Task: estimate the transition-state theory on rev-vdW-DF2//r2SCAN+rVV10 result for the reaction O-H* + Ir(MeCp)(chd) → O-Ir(chd)* + MeCpH (Ir(MeCp)(chd) = (1,3-cyclohexadiene)(methylcyclopentadienyl)iridium) on amorphous SiO2 with 4.1 OH/nm² (surface cell area 1.45 nm², p = 10 Pa) (remark: this method missed its lab check on sticking probabilities; a lower path may exist; one patch of a glass that a learned potential made; the slab has a lower form).
Answer: log10 of the net rate per site in s⁻¹ at 150 °C, ignoring competing reactions -9.6, log10 of the net rate per site in s⁻¹ at 250 °C, ignoring competing reactions -7.9, log10 of the net rate per site in s⁻¹ at 350 °C, ignoring competing reactions -6.8 and log10 of the net rate per site in s⁻¹ at 450 °C, ignoring competing reactions -5.9

Q: What does transition-state theory on optB88-vdW//r2SCAN+rVV10 give for the reaction [C3H4F3S]* + Ru(EtCp)2 → EtCp* + [C3H4F3S]Ru(EtCp) (Ru(EtCp)2 = bis(ethylcyclopentadienyl)ruthenium) at a full inhibitor layer of CF3C2H4SH (bound by CF3C2H4SH → C3H4SF3* + ½ H2; 5.7 per nm²) on clean (0001) surface of ruthenium (surface cell area 1.57 nm², p = 10 Pa) (remark: not checked against measurements; an inhibitor lifts off the surface, over an unknown barrier; from a constrained structure, not a true saddle; includes a rearrangement of the surface; its electronic state is in doubt; the final products' energy is unknown; the top may be a constrained point on the way into the layer; with estimated vibrations)?
A: The log10 of the net rate per site in s⁻¹ at 150 °C, ignoring competing reactions is -78.0, the log10 of the net rate per site in s⁻¹ at 250 °C, ignoring competing reactions is -63.4 and the log10 of the net rate per site in s⁻¹ at 350 °C, ignoring competing reactions is -53.5.